- triclinic C12H20 (P-1, no. 2): r2SCAN+rVV10 and r2SCAN frequency of the strongest IR mode 3036 cm⁻¹, integrated IR intensity (strongest peak) 229 km/mol, total IR intensity 1740 km/mol, wavenumber of the highest-lying longitudinal polar phonon 3114 cm⁻¹
- β-TcCl3: r2SCAN+rVV10 arithmetic mean of the phonon frequencies 217 cm⁻¹, Debye temperature from the mean phonon frequency 417 K, largest gap in the vibrational density of states (VDOS) 32 cm⁻¹, zero-point energy 40.4 meV/atom, specific heat capacity at constant volume cV (T = 298 K) 0.440 J/(g K)
- orthorhombic NaScP2S6 (Fdd2, no. 43): r²SCAN nearest-neighbour P–S distance 2.02 angstrom, nearest-neighbour Sc–S distance 2.59 angstrom, nearest-neighbour Na–S distance 2.92 angstrom
- cristobalite-type BPO4 (I-4, no. 82): r²SCAN (remark: without LO-TO splitting) top zone-centre optical mode 1128 cm⁻¹
- Zn2SnS4 (I-42m), holes: HSE06 + SOC Seebeck coefficient at 600 K and a carrier concentration of 1e+18 cm⁻³ 710 uV/K, Seebeck coefficient at 600 K and a carrier concentration of 1e+19 cm⁻³ 512 uV/K, Seebeck coefficient at 600 K and a carrier concentration of 1e+20 cm⁻³ 318 uV/K, Seebeck coefficient at 600 K and a carrier concentration of 1e+21 cm⁻³ 145 uV/K
- monoclinic Ba3SrN2F2 (Cm, no. 8): r²SCAN optical dielectric constant 4.85, ionic part of the relative permittivity 40.6, RI 2.20, birefringence magnitude 0.229, reflectance in the transparent region below the gap 0.141, electronic part of the polarisability (αel) 23.5 Å³ per formula unit
- hexagonal LaIr3B2 (P6/mmm, no. 191): PBEsol + SOC ħω_p,a 3.2 eV, c-axis plasma frequency 5.2 eV
- Na4Ga3Ge3O12(BH4) sodalite: r²SCAN average second-order on-site IFC of Na atoms 54 N/m, average second-order on-site IFC of Ga atoms 393 N/m, average second-order on-site IFC of Ge atoms 611 N/m, average second-order on-site IFC of H atoms 138 N/m, average second-order on-site IFC of B atoms 510 N/m, average second-order on-site IFC of O atoms 279 N/m